crystal & symmetry & theory & result & measured \\
\hline
hexagonal Sn$_{3}$Ta$_{2}$NbSe$_{6}$ & P6$_{3}$ & r2SCAN+rVV10 & D$_{calc}$ 7.72 g cm⁻³; decomposition energy ΔE$_{d}$ (compound minus competing phases) 27 meV/atom; E$_{coh}$ 4.88 eV per atom; Fermi-level density of states 0.39 per eV per atom & - \\
monoclinic GaAl$_{5}$O$_{9}$ & Cc & DFT-r2SCAN & D$_{calc}$ 4.44 g cm⁻³; decomposition energy ΔE$_{d}$ (compound minus competing phases) 10 meV/atom; E$_{coh}$ 6.19 eV per atom & - \\
cubic La$_{3}$Au$_{3}$Sb$_{4}$ & I$\bar{4}$3d & r2SCAN+rVV10 & D$_{calc}$ 9.45 g cm⁻³; E$_{coh}$ 4.58 eV per atom & - \\
orthorhombic BiIn$_{2}$S$_{4}$ & Imma & r2SCAN+rVV10 & D$_{calc}$ 5.25 g cm⁻³; decomposition energy ΔE$_{d}$ (compound minus competing phases) 119 meV/atom; E$_{coh}$ 3.40 eV per atom; Fermi-level density of states 0.25 per eV per atom & - \\
trigonal LiAsTeO$_{6}$ & P321 & r2SCAN+rVV10 & D$_{calc}$ 5.58 g cm⁻³; decomposition energy ΔE$_{d}$ (compound minus competing phases) 27 meV/atom; E$_{coh}$ 4.11 eV per atom & - \\
tetragonal GaAs & P4$_{2}$/mnm & DFT-r2SCAN & D$_{calc}$ 5.00 g cm⁻³; decomposition energy ΔE$_{d}$ (compound minus competing phases) 85 meV/atom; E$_{coh}$ 3.22 eV per atom & GaAs (F-43m): cohesive energy = 3.26 eV per atom (bulk 3D crystal); GaAs (zincblende, F-43m): density = 5.32 g/cm³ (300 K) \\
hexagonal Sc$_{5}$Hf$_{3}$ & P$\bar{6}$m2 & DFT-PBEsol & D$_{calc}$ 7.03 g cm⁻³; decomposition energy ΔE$_{d}$ (compound minus competing phases) 22 meV/atom; Fermi-level density of states 1.52 per eV per atom & - \\
Nb15O37 & Fmmm & DFT-r2SCAN & D$_{calc}$ 4.49 g cm⁻³; decomposition energy ΔE$_{d}$ (compound minus competing phases) 12 meV/atom; E$_{coh}$ 6.75 eV per atom; Fermi-level density of states 0.07 per eV per atom & - \\
Ba2 H2 Lu1 O4 Sc1 & C2 & DFT-r2SCAN & D$_{calc}$ 6.20 g cm⁻³; E$_{coh}$ 5.55 eV per atom & - \\
monoclinic VO$_{2}$F & Cc & r2SCAN+rVV10 & D$_{calc}$ 3.65 g cm⁻³; decomposition energy ΔE$_{d}$ (compound minus competing phases) 52 meV/atom; E$_{coh}$ 5.50 eV per atom & - \\
tetragonal AlTi$_{17}$O$_{36}$ & I$\bar{4}$m2 & r2SCAN+U & D$_{calc}$ 3.83 g cm⁻³; decomposition energy ΔE$_{d}$ (compound minus competing phases) 28 meV/atom; Fermi-level density of states 0.14 per eV per atom & - \\
orthorhombic ZrIn & Cmcm & DFT-PBEsol & D$_{calc}$ 7.78 g cm⁻³; decomposition energy ΔE$_{d}$ (compound minus competing phases) 92 meV/atom; Fermi-level density of states 0.72 per eV per atom & - \\